At the r2SCAN level, CsRb2As (Fm-3m) shows a density of 4.02 g/cm³ and a cohesive energy of 1.66 eV/atom.